DFT results

[r2SCAN+U] monoclinic WP₂O₇ in P2₁, #4: mean Bader charge (W) = 2.68 e, mean Bader charge (P) = 3.90 e, mean Bader charge (O) = -1.50 e
[r²SCAN] orthorhombic SrSn in Cmcm, #63: states at Fermi level with spin-orbit coupling = 0.37 per eV per atom
[r2SCAN+U] cubic Rb₂NaCrF₆ in Fm-3m, #225: bulk modulus = 49 GPa
[r²SCAN] Y4PtGa3 in Pmm2: states at the Fermi level per eV per atom of its element (Y 4d) = 0.95, states at the Fermi level per eV per atom of its element (Pt 5d) = 0.23, states at the Fermi level per eV per atom of its element (Ga 4s) = 0.017, states at the Fermi level per eV per atom of its element (Ga 4p) = 0.53
[r²SCAN] tetragonal ZrNb₂Si₂ in P4/mbm, #127: permittivity at 633 nm (ε1) = 3.5, permittivity at 633 nm (ε2) = 22
[r2SCAN+rVV10] monoclinic Na₂ThSnTe₄ in P2/m, #10: volume = 32.8 Å³/atom
[r²SCAN] monoclinic Sc₅TiP₆ in C2/m, #12: mean interband ε2 from 800 to 2500 nm = 10
[r²SCAN] Mn3Pd2Au6 in C2/m: nearest neighbours (Mn–Au) = 2.65 Å, nearest neighbours (Mn–Pd) = 2.73 Å, nearest neighbours (Au–Au) = 2.75 Å
[r²SCAN] LaCeCu2Ge2 in P-3m1: nearest neighbours (Cu–Ge) = 2.47 Å, nearest neighbours (Ce–Cu) = 3.17 Å, nearest neighbours (La–Ge) = 3.23 Å
[r²SCAN] PbAlOsO6 in P312: volume = 12.8 Å³/atom
[r²SCAN] rhombohedral Ta₂V₃Mo in R-3m, #166: volume = 15.4 Å³/atom
[r²SCAN] hexagonal Ta₄AlGeC₂ in P-6m2, #187: interband ε2 (3 eV) = 15, interband ε2 (5 eV) = 9.6